{"compound": "melt-quenched amorphous InGaZnO4 (quench rate 270 K/ps)", "system": "Ga atom (bonded to 4 O; 3.21 Å from the defect) at interstitial H (charge -1; as H on metal; nearest metals Zn at 1.7 Å, Zn at 1.7 Å, Zn at 2.4 Å, Zn at 2.5 Å and Zn at 3.0 Å)", "method": "DFT-r2SCAN", "remark": "such values missed their lab check; a learned potential made the glass; usually not the lowest form at this charge", "⁷¹Ga quadrupolar coupling constant C_Q [MHz]": 20.1, "η (EFG)": 0.76}